First-principles data

| crystal | case | functional | remark | Fermi level above the amorphous InGaZnO4 VBM at which charge states +1 and 0 have equal formation energy [eV] |
|---|---|---|---|---|
| an O vacancy with added 2 F near the interface of amorphous SiO2 on amorphous InGaZnO4 | 5.6 Å into the amorphous SiO2 from interface 1 | DFT-r2SCAN | one site in one model; the same calculation in HSE06 missed its lab check | 0.43 |